DFT results

At the r2SCAN level, CsGaH3 [P-1] shows a Cs 5p orbital occupancy per atom of 5.9, a normalized first moment of the occupied Cs 5p projected density of states about the VBM of -8.13 eV, a Ga 4s orbital occupancy per atom of 1.0, a normalized first moment of the occupied Ga 4s projected density of states about the VBM of -6.12 eV, a Ga 4p orbital occupancy per atom of 2.3 and a normalized first moment of the occupied Ga 4p projected density of states about the VBM of -1.57 eV. According to r2SCAN, Rh2CrAl [P4/mmm] has a Rh 4d orbital occupancy per atom of 8.4, a normalized first moment of the occupied Rh 4d projected density of states about E_F of -3.09 eV, a Cr 3d orbital occupancy per atom of 4.8, a normalized first moment of the occupied Cr 3d projected density of states about E_F of -2.11 eV, an Al 3p orbital occupancy per atom of 2.2 and a normalized first moment of the occupied Al 3p projected density of states about E_F of -3.99 eV. At the r2SCAN+rVV10 level, C11H15NO [P-1] shows a C 2p orbital occupancy per atom of 2.9, a normalized first moment of the occupied C 2p projected density of states about the VBM of -4.31 eV, a H 1s orbital occupancy per atom of 0.7, a normalized first moment of the occupied H 1s projected density of states about the VBM of -5.11 eV, an O 2p orbital occupancy per atom of 4.7 and a normalized first moment of the occupied O 2p projected density of states about the VBM of -2.61 eV. According to r2SCAN, LaNiAgGa2 [P4/nmm] has a La 5d orbital occupancy per atom of 2.2, a normalized first moment of the occupied La 5d projected density of states about E_F of -2.33 eV, a La 4f orbital occupancy per atom of 0.2, a normalized first moment of the occupied La 4f projected density of states about E_F of -1.57 eV, a Ni 3d orbital occupancy per atom of 8.8 and a normalized first moment of the occupied Ni 3d projected density of states about E_F of -1.80 eV. At the r2SCAN level, LaYAu [P4/nmm] shows an Au 5d orbital occupancy per atom of 9.5 and a normalized first moment of the occupied Au 5d projected density of states about E_F of -5.02 eV. According to r2SCAN+rVV10, C22H14N2 [P-1] has a C 2p orbital occupancy per atom of 2.8, a normalized first moment of the occupied C 2p projected density of states about the VBM of -4.55 eV, a H 1s orbital occupancy per atom of 0.7, a normalized first moment of the occupied H 1s projected density of states about the VBM of -6.11 eV, a N 2p orbital occupancy per atom of 3.6 and a normalized first moment of the occupied N 2p projected density of states about the VBM of -3.53 eV. According to r2SCAN, V6CoPd [Pm-3] has a V 3d orbital occupancy per atom of 4.0, a normalized first moment of the occupied V 3d projected density of states about E_F of -1.81 eV, a Co 3d orbital occupancy per atom of 7.8, a normalized first moment of the occupied Co 3d projected density of states about E_F of -2.40 eV, a Pd 4d orbital occupancy per atom of 9.0 and a normalized first moment of the occupied Pd 4d projected density of states about E_F of -4.86 eV. According to r2SCAN, Pd3Pt4Sn [Pmma] has a Pd 4d orbital occupancy per atom of 9.3, a normalized first moment of the occupied Pd 4d projected density of states about E_F of -2.75 eV, a Pt 5d orbital occupancy per atom of 9.0, a normalized first moment of the occupied Pt 5d projected density of states about E_F of -3.08 eV, a Sn 5s orbital occupancy per atom of 1.3 and a normalized first moment of the occupied Sn 5s projected density of states about E_F of -8.64 eV. According to r2SCAN, Ti2Ir5GaB2 [P4/mbm] has a Ga 4p orbital occupancy per atom of 2.4, a normalized first moment of the occupied Ga 4p projected density of states about E_F of -5.05 eV, a B 2p orbital occupancy per atom of 2.6 and a normalized first moment of the occupied B 2p projected density of states about E_F of -5.98 eV. At the r2SCAN+rVV10 level, C9H8OS [P2_12_12_1] shows a S 3p orbital occupancy per atom of 2.8 and a normalized first moment of the occupied S 3p projected density of states about the VBM of -4.75 eV. At the r2SCAN level, LaYIrGe2 [C2/m] shows a La 5d orbital occupancy per atom of 2.1, a normalized first moment of the occupied La 5d projected density of states about E_F of -2.52 eV, a La 4f orbital occupancy per atom of 0.2, a normalized first moment of the occupied La 4f projected density of states about E_F of -1.66 eV, an Y 4d orbital occupancy per atom of 1.9 and a normalized first moment of the occupied Y 4d projected density of states about E_F of -2.34 eV. According to r2SCAN+rVV10, C6H13N3O2S [P-1] has a N 2p orbital occupancy per atom of 3.7, a normalized first moment of the occupied N 2p projected density of states about the VBM of -4.55 eV, a S 3p orbital occupancy per atom of 2.6 and a normalized first moment of the occupied S 3p projected density of states about the VBM of -4.42 eV. At the r2SCAN+rVV10 level, Cs4GeSiS6 [Cm] shows a S 3p orbital occupancy per atom of 4.9 and a normalized first moment of the occupied S 3p projected density of states about the VBM of -1.51 eV. According to r2SCAN, Mg3Ir2PdIn3 [P-62m] has an Ir 5d orbital occupancy per atom of 8.4, a normalized first moment of the occupied Ir 5d projected density of states about E_F of -2.15 eV, a Pd 4d orbital occupancy per atom of 9.4, a normalized first moment of the occupied Pd 4d projected density of states about E_F of -3.46 eV, an In 5s orbital occupancy per atom of 1.3 and a normalized first moment of the occupied In 5s projected density of states about E_F of -6.03 eV. At the r2SCAN+rVV10 level, K3Rh2Cl9 [P6_3/mmc] shows a K 3p orbital occupancy per atom of 6.0, a normalized first moment of the occupied K 3p projected density of states about the VBM of -12.40 eV, a Rh 4d orbital occupancy per atom of 7.6, a normalized first moment of the occupied Rh 4d projected density of states about the VBM of -2.19 eV, a Cl 3p orbital occupancy per atom of 5.4 and a normalized first moment of the occupied Cl 3p projected density of states about the VBM of -2.70 eV. At the r2SCAN level, ScCr2B2 [I4/mmm] shows a Sc 3d orbital occupancy per atom of 1.8, a normalized first moment of the occupied Sc 3d projected density of states about E_F of -2.72 eV, a Cr 3d orbital occupancy per atom of 5.1, a normalized first moment of the occupied Cr 3d projected density of states about E_F of -2.29 eV, a B 2p orbital occupancy per atom of 2.6 and a normalized first moment of the occupied B 2p projected density of states about E_F of -3.30 eV. At the r2SCAN level, CeZn5 [P6/mmm] shows a Ce 5d orbital occupancy per atom of 3.2, a normalized first moment of the occupied Ce 5d projected density of states about E_F of -2.21 eV, a Ce 4f orbital occupancy per atom of 1.2, a normalized first moment of the occupied Ce 4f projected density of states about E_F of -0.37 eV, a Zn 3d orbital occupancy per atom of 10 and a normalized first moment of the occupied Zn 3d projected density of states about E_F of -7.64 eV. At the r2SCAN level, La3Mg2Ni4 [C2/m] shows a La 5d orbital occupancy per atom of 2.5, a normalized first moment of the occupied La 5d projected density of states about E_F of -1.89 eV, a La 4f orbital occupancy per atom of 0.2, a normalized first moment of the occupied La 4f projected density of states about E_F of -1.49 eV, a Ni 3d orbital occupancy per atom of 8.9 and a normalized first moment of the occupied Ni 3d projected density of states about E_F of -1.67 eV. According to r2SCAN+rVV10, KCdBr2F [P2_1/m] has a F 2p orbital occupancy per atom of 5.8 and a normalized first moment of the occupied F 2p projected density of states about the VBM of -2.04 eV. At the r2SCAN+rVV10 level, La2IrTe [R-3m] shows a Te 5s orbital occupancy per atom of 1.6, a normalized first moment of the occupied Te 5s projected density of states about E_F of -11.33 eV, a Te 5p orbital occupancy per atom of 4.4 and a normalized first moment of the occupied Te 5p projected density of states about E_F of -2.98 eV. At the r2SCAN level, BaZn3As3 [Pm-3n] shows a Ba 5p orbital occupancy per atom of 6.0, a normalized first moment of the occupied Ba 5p projected density of states about E_F of -14.61 eV, a Zn 3d orbital occupancy per atom of 10, a normalized first moment of the occupied Zn 3d projected density of states about E_F of -7.41 eV, an As 4s orbital occupancy per atom of 1.8 and a normalized first moment of the occupied As 4s projected density of states about E_F of -10.95 eV. At the r2SCAN+rVV10 level, Ba2RuRhSi2 [P-4m2] shows a Si 3p orbital occupancy per atom of 3.1 and a normalized first moment of the occupied Si 3p projected density of states about E_F of -2.90 eV. At the r2SCAN+U level, Sr4AmTi5O15 [C2/m] shows an O 2p orbital occupancy per atom of 5.0 and a normalized first moment of the occupied O 2p projected density of states about E_F of -4.97 eV. According to r2SCAN, Rh6PtSn [C2/m] has a Sn 5p orbital occupancy per atom of 2.6 and a normalized first moment of the occupied Sn 5p projected density of states about E_F of -4.49 eV.